Q: What does PBEsol on r2SCAN+rVV10 geometries give for a shorted capacitor with O-ended IrO2(100) electrodes on both sides of monoclinic (P21/c) ZrO2 (001) (8 cation planes thick, clamped to the polar phase's lattice, twofold axis a along the polar phase's long axis, rutile IrO2 strained to fit the film, single domain) (remark: not checked against measurements; an electrode reconstructed)?
A: The through-thickness electric field in the film (absolute value) is 0.0 MV/cm.